Calculated properties

ordered VW0.5Mo0.5 in #225 was studied in HSEsol, where its density of states within about 0.2 eV of the Fermi energy equals 0.600 states/eV per atom and its mean magnitude of the group velocity on the Fermi surface equals 7.355 10⁵ m/s.